Computed values

According to r2SCAN+rVV10, the HgRb₂AsI₆ (211) surface (Fm3̄m, no. 225) has a γ_surf of 0.22 J m⁻².
According to r2SCAN+rVV10, the Os₂ThGe₂ (103) surface (I4/mmm, no. 139) has a γ_surf of 1.82 J m⁻².
According to r²SCAN, the (001) surface of NbPd5Ag2 (I4/mmm) has a γ_surf of 1.14 J m⁻².
According to r2SCAN+rVV10, the AlLa (100) surface (Cmcm, no. 63) has a γ_surf of 1.20 J m⁻².
At the r²SCAN level, the NbTbEuCaO₆ (1̄12) surface (P1̄, no. 2) shows a γ_surf of 1.19 J m⁻².
According to r²SCAN, the Pt₅MgP (112) surface (P4/mmm, no. 123) has a γ_surf of 1.62 J m⁻².
At the r²SCAN level, the Nb₂Zr₃Ge₃ (101̄0) surface (P6₃/mcm, no. 193) shows a γ_surf of 2.09 J m⁻².
At the r²SCAN level, the (010) surface of Cu2ZnSiTeSe3 (Cm) shows a γ_surf of 0.49 J m⁻².
At the r²SCAN level, the (10-10) surface of ThPtGa (P-62m) shows a γ_surf of 1.52 J m⁻².
At the r2SCAN+rVV10 level, the Cu₂AgAsTe₄ (312) surface (I4̄2m, no. 121) shows a γ_surf of 0.44 J m⁻².
At the r²SCAN level, the pyrite-type RhSe₂ (110) surface (Pa3̄, no. 205) shows a γ_surf of 0.53 J m⁻².
At the r²SCAN level, the Zr₄HfC₄ (312̄) surface (C2/m, no. 12) shows a γ_surf of 1.82 J m⁻².
According to r²SCAN, the double perovskite TaLa₂LiO₆ (100) surface has a γ_surf of 0.97 J m⁻².
According to r2SCAN+rVV10, the (40-41) surface of S (R-3) has a γ_surf of 0.20 J m⁻².
At the r2SCAN+rVV10 level, the (10-1) surface of As16S17 (P2) shows a γ_surf of 0.16 J m⁻².
At the PBEsol level, the (150) surface of LaAg4Ga2 (Cmmm) shows a γ_surf of 1.07 J m⁻².